DFT results

PBEsol gives NaLi7O4 (Cm, no. 8) (-0.5% biaxial strain in the (010) plane) an average electron effective mass of 0.66 m_0.